cyclo-CH(O)CH2CH2CHCHCH_ads at the Ru(10-11) surface was studied in RPBE//rev-vdW-DF2 (remark: the same calculation in rev-vdW-DF2 missed its lab check), where its ΔE_f (vs. H2O(g), CH4(g), H2(g)) equals 6.79 eV.
cyclo-C(CCH)CHCH(O)CHCHCH_ads at the Mo(111) surface was studied in r²SCAN+rVV10//rev-vdW-DF2 (remark: the same calculation in rev-vdW-DF2 missed its lab check), where its ΔE_f (vs. CH4(g), H2O(g), H2(g)) equals 7.42 eV.
(H2)_i in a-InGaZnO4 (270 K/ps quench) (site-averaged next to voids, Fermi level at E_c, reference state: gaseous H2) was studied in DD-PBE0 (remark: a learned potential made the glass; not checked against measurements), where its formation energy of intact H2 in charge state 0 equals 0.15 eV.